[DFT-HSE06] CaAsO3 in #2, (001) slab, terminated by AsO2 over As, from the bulk band edges: ionization energy = 7.59 eV
[r²SCAN with HSE06 band edges] RhGeTe in #61, interstitial hydrogen (H(i)), growth conditions most conducive to defect formation: formation energy with Fermi level at valence band top (charge +1) = 0.84 eV, formation energy with Fermi level at valence band top (charge 0) = 1.50 eV